First-principles data

With r2SCAN, we obtain for monoclinic Lu5Ir2 (C2/c, no. 15) a first-neighbor distance r(Lu–Ir) of 2.70 Å.
Calculations on SmNiIn (P-62m) with r2SCAN yield a plasma energy of 3.53 eV, an rms electron group velocity at E_F of 3.05 ×10⁵ m/s, a ρ_0 × λ of 14.9 ×10⁻¹⁶ Ω m², a plasma frequency along the direction where it is lowest of 3.01 eV, a largest principal plasma frequency of 4.39 eV and a resistivity × MFP along the best axis of 9.48 ×10⁻¹⁶ Ω m².